Task: estimate the HSEsol result for Co at the Fe position in ilmenite (FeO3Ti) (1 out of 8).
Answer: total magnetization of the cell 31 μB and max. atomic spin moment m_s 3.440 μB

Q: What does DFT (PBEsol) give for the HfO10Zr4 (100) surface (space group No. 87) (slab thickness = 8.0 Å)?
A: The electron affinity (EA) is 3.25 eV.

Q: What does DFT (PBE) give for Hg substituting for Ag in AgCu3O2 (space group R-3m) (1 in 4)?
A: The substitution energy E_sub is 0.14 eV.

Q: What does PBE0@PBE give for the AgBr3Li2 (010) surface (space group No. 12) (slab thickness = 6.0 Å)?
A: The calculated bandgap energy is 4.79 eV.

Q: What does DFT-LDA give for HfN2Ti (space group No. 12) (remark: doubtful: it includes the strain energy of another functional's geometry)?
A: The ΔE_f is -2.39 eV per atom.

Task: estimate the DFT (PBEsol) result for a thin film exposing the (110) face of zinc monoselenide (ZnSe) (approx. thickness 12 Å, Te instead of the outermost Se).
Answer: average nearest-neighbor distance 2.432 Å, thickness excluding van der Waals radii 10.85 Å and distance from a substituted site to the nearest host atom in the film 2.529 Å

Q: What does revPBE give for a sheet of ZrTiSe4 (space group P2/m) (1 layer) (remark: doubtful)?
A: The electron work function is 5.13 eV.

Q: What does DFT (PBEsol) give for the Sc2Y (11-20) surface (space group No. 166) (slab thickness = 6.7 Å)?
A: The surface energy per unit area is 1.23 J/m2.